Computed values

Compound, Space group, Case, Theory, Length of lattice vector a [Å], Unit-cell edge length c [Å], Crystallographic density D_x [g/cm3], Average nearest-neighbor distance [Å], Minimum first-shell distance around Pt [Å], Longest center-to-vertex distance in the Pt coordination polyhedron [Å]
PdPtGe, P63mc, -2.4% biaxial strain in the (0001) plane, r2SCAN, 3.993, 6.904, 13.03, 2.478, 2.464, 2.955